Crystal & Space group & System & Method & Remark & Result \\
\hline
HCOOH* → COOH* + H* on Mo(110) precovered with 2.9 (CH$_{3}$)$_{3}$CN/nm² & - & periodic surface cell of 1.75 square nanometres & rev-vdW-DF2 & this method missed its lab check on clean surfaces' barriers; the clean surface's cell may differ in width & change in transition-state energy from the clean surface, with both energies relative to the gas 0.17 eV \\
rhodium (100) surface, bare before adsorption, with 7.0 × 10¹⁴ I atoms/cm² adsorbed & - & removal of one surface atom as Rh(g), in-plane supercell area: 1.15 nm2 & RPBE//r²SCAN+rVV10 & not checked against measurements; an upper bound; r2SCAN+rVV10's magnetism here may be an artefact & lowest removal energy found among the sites, with any ligands supplied by the surface 4.97 eV \\
m-hafnium dioxide & - & Nb$_{\mathrm{Hf}}$-La$_{\mathrm{Hf}}$, charge -1, spin 1/2, about C1 symmetry, nucleus: O with 3 Hf at 2.07 to 2.32 Å, 1 Nb at 2.27 Å and 1 O at 2.37 Å, 2.27 Å from the atom with the most spin & r²SCAN on HSE06 geometries & - & Voronoi atomic spin population ρ 0.029 electrons \\
beta-trisilicon tetranitride & P6$_{3}$/m & Mg$_{\mathrm{Si}}$-Hf$_{\mathrm{Si}}$, total magnetization (μB): 1 for q = -1, 0 for q = -2 & HISS & such values missed their lab check & vertical luminescence energy for conduction-band electron capture, initial defect charge -1 3.64 eV; vertical optical ionization energy, electron to the conduction band, initial charge state -2 5.51 eV; vertical emission energy for radiative capture of a hole by the defect in charge state -2 1.11 eV; E$_{abs}$ for hole photoemission to the valence band from q = -1 (vertical) 2.99 eV \\